First-principles data

trigonal Ca1 Mg2 Sb2 (P-3m1, no. 164), (0001)-plane biaxial strain: -1.5%
functional: mBJ
effective mass of electrons: 0.35 m₀